First-principles data

Crystal; Case; Method; Remark; Result
amorphous In-Zn-O with In:Zn = 1:5; "Zn atom (neighbours O at 1.91, 1.93 and 2.02 Å; H at 1.71 Å; nearest metal Zn at 2.72 Å; 1.71 Å from the defect) at interstitial H (charge -1; as H on metal; nearest metals Zn at 1.7 Å, In at 1.9 Å, Zn at 2.7 Å, Zn at 2.8 Å and Zn at 3.0 Å)"; HSE06 ΔSCF on r²SCAN geometries; "not checked against measurements; a learned potential made the glass; usually not the lowest form at this charge; includes a lasting rearrangement of the glass; without the cell's charged background, about 0.2 eV higher per unit of positive charge"; core-level Zn 2p binding-energy shift (relative to its element's mean in the defect-free film) 0.12 eV
amorphous In-Ga-Zn oxide (In:Ga:Zn = 1:1:4); "Zn atom (neighbours O at 1.92, 1.93, 2.00 and 2.08 Å; nearest metal Zn at 2.96 Å; 2.37 Å from the defect) at interstitial H (charge +1; as a hydroxyl; nearest metals Zn at 2.4 Å, Ga at 2.4 Å, Zn at 2.6 Å, In at 2.7 Å and Ga at 2.8 Å)"; HSE06 ΔSCF on r²SCAN geometries; "not checked against measurements; a learned potential made the glass; includes a lasting rearrangement of the glass; without the cell's charged background, about 0.2 eV higher per unit of positive charge"; core-level Zn 2p binding-energy shift (relative to its element's mean in the defect-free film) 0.62 eV
amorphous In-Zn oxide (In:Zn = 1:3); "Zn atom (neighbours O at 1.96, 2.05 and 2.08 Å; H at 1.75 Å; nearest metal Zn at 2.86 Å; 1.75 Å from the defect) at an O vacancy holding two H (charge 0; as two H on metals; the missing O was bonded to 3 In and 1 Zn; nearest metals In at 1.7 Å, Zn at 2.3 Å, In at 2.4 Å, In at 2.7 Å and In at 3.6 Å)"; r²SCAN ΔSCF; "not checked against measurements; a learned potential made the glass"; core-level Zn 2p binding-energy shift (relative to its element's mean in the defect-free film) 0.18 eV
amorphous indium gallium zinc oxide with an atomic ratio of In:Ga:Zn = 5:1:6; "Zn atom (neighbours O at 1.99, 2.01 and 2.12 Å; H at 1.87 Å; nearest metal Zn at 2.64 Å; 1.87 Å from the defect) at an O vacancy with one H 2.1 Å away (charge -1; as H on metal; the missing O was bonded to 2 In and 2 Zn; the metals nearest to the vacant site are In at 1.4 Å, Zn at 2.2 Å, Zn at 2.6 Å, Zn at 2.7 Å and In at 2.7 Å)"; HSE06 ΔSCF on r²SCAN geometries; "not checked against measurements; a learned potential made the glass; the structure isn't a minimum in HSE06; it may ionize in a larger cell; metals trap two of the electrons, and in HSE06 such forms are almost never as stable as charge +1; without the cell's charged background, about 0.2 eV higher per unit of positive charge"; core-level Zn 2p binding-energy shift (relative to its element's mean in the defect-free film) 0.14 eV
zinc selenide; titanium at the zinc position, charge +2, atom: Zn with 4 Se at 2.42 to 2.58 Å, 4.1 Å from the defect; PBEsol ΔSCF on r²SCAN geometries; such values missed their lab check, which had only other elements; core-level Zn 2p binding-energy shift (relative to the perfect crystal) 0.68 eV
amorphous In-Zn oxide (In:Zn = 5:1); nearest metal to an H on metal at an O vacancy holding one H (charge +1); r²SCAN ΔSCF; "not checked against measurements; a learned potential made the glass; without the cell's charged background, about 0.2 eV higher per unit of positive charge; some sites include a lasting rearrangement of the glass"; "core-level Zn 2p binding-energy shift (relative to its element's mean in the defect-free film, lowest of 7 sites where that is Zn) 0.30 eV; core-level Zn 2p binding-energy shift (relative to its element's mean in the defect-free film, highest of 7 sites where that is Zn) 0.53 eV"
a-InGaZnO4 (cooling rate 3 K/ps); "Zn atom (neighbours O at 1.97, 1.99 and 2.02 Å; H at 1.66 Å; nearest metal Zn at 3.02 Å; 1.66 Å from the defect) at an O vacancy holding one H (charge -1; as H on metal; the missing O was bonded to 2 In and 2 Zn; nearest metals In at 1.7 Å, Zn at 1.9 Å, In at 2.1 Å, Zn at 2.4 Å and Ga at 3.4 Å)"; r²SCAN ΔSCF; "not checked against measurements; a learned potential made the glass; it may ionize in a larger cell; metals trap two of the electrons, and in HSE06 such forms are almost never as stable as charge +1; without the cell's charged background, about 0.2 eV higher per unit of positive charge"; core-level Zn 2p binding-energy shift (relative to its element's mean in the defect-free film) 0.07 eV
a-Al2O3/a-InGaZn4O7 stack; "Zn atom (bonded to 3 O at 1.97 to 2.08 Å and 1 Zn at 2.51 Å; 1.7 Å from the defect's centre; 2.2 Å into the amorphous InGaZn4O7 from the interface) at an O vacancy (charge 0; 1.4 Å into the amorphous InGaZn4O7 from the interface) in a stack"; r²SCAN ΔSCF on HSE06 geometries; "atoms' shifts narrowly missed their lab check; one small model of the interface"; core-level Zn 2p binding-energy shift (relative to the mean line inside the amorphous InGaZn4O7 without the defect) 0.01 eV
amorphous Ga-Zn oxide (Ga:Zn = 2:1); "Zn atom (neighbours O at 1.87, 1.92 and 1.93 Å; nearest metal Ga at 3.01 Å; 2.61 Å from the defect) at an O vacancy (charge +2; the missing O was bonded to 2 Ga and 1 Zn; nearest metals Zn at 2.6 Å, Zn at 3.0 Å, Ga at 3.1 Å, Ga at 3.2 Å and Ga at 3.6 Å)"; r²SCAN ΔSCF; "not checked against measurements; a learned potential made the glass; without the cell's charged background, about 0.2 eV higher per unit of positive charge"; core-level Zn 2p binding-energy shift (relative to its element's mean in the defect-free film) 1.02 eV
amorphous Ga-Zn-O with Ga:Zn = 5:1; "Zn atom (neighbours O at 1.89, 1.92, 1.98 and 2.01 Å; nearest metal Ga at 2.86 Å), defect-free quenched configuration #5"; HSE06 ΔSCF on r²SCAN geometries; "not checked against measurements; a learned potential made the glass"; core-level Zn 2p binding-energy shift (relative to its element's mean in the defect-free film) 0.04 eV
amorphous Ga-Zn-O with Ga:Zn = 1:5; "Zn atom (neighbours O at 1.86, 1.98, 2.05 and 2.12 Å; nearest metal Ga at 2.50 Å; 2.67 Å from the defect) at an O vacancy (charge +2; the missing O was bonded to 1 Ga and 2 Zn; nearest metals Zn at 2.0 Å, Zn at 2.7 Å, Ga at 2.7 Å, Zn at 2.8 Å and Zn at 3.0 Å)"; r²SCAN ΔSCF; "not checked against measurements; a learned potential made the glass; includes a lasting rearrangement of the glass; without the cell's charged background, about 0.2 eV higher per unit of positive charge"; core-level Zn 2p binding-energy shift (relative to its element's mean in the defect-free film) 0.52 eV
amorphous indium gallium zinc oxide with an atomic ratio of In:Ga:Zn = 1:3:6; "Zn atom (with a share of the trapped electrons; neighbours O at 1.92, 2.01 and 2.16 Å; nearest metal Zn at 2.43 Å; 1.52 Å from the defect) at an O vacancy (charge 0; the missing O was bonded to 1 Ga and 3 Zn; nearest metals Zn at 1.5 Å, Ga at 2.2 Å, Zn at 2.4 Å, Zn at 2.6 Å and Ga at 3.1 Å)"; r²SCAN ΔSCF; "not checked against measurements; a learned potential made the glass; it may ionize in a larger cell"; core-level Zn 2p binding-energy shift (relative to its element's mean in the defect-free film) -0.51 eV
amorphous Ga-Zn-O with Ga:Zn = 1:1; "Zn atom (with a share of the trapped electrons; neighbours O at 1.96, 2.01 and 2.21 Å; nearest metal Ga at 2.38 Å; 1.82 Å from the defect) at an O vacancy with one H 4.0 Å away (charge -1; as H on metal; the missing O was bonded to 2 Ga and 2 Zn; the metals nearest to the vacant site are Ga at 1.3 Å, Zn at 1.8 Å, Zn at 2.1 Å, Zn at 3.2 Å and Zn at 3.4 Å)"; r²SCAN ΔSCF; "not checked against measurements; a learned potential made the glass; metals trap two of the electrons; without the cell's charged background, about 0.2 eV higher per unit of positive charge"; core-level Zn 2p binding-energy shift (relative to its element's mean in the defect-free film) -0.48 eV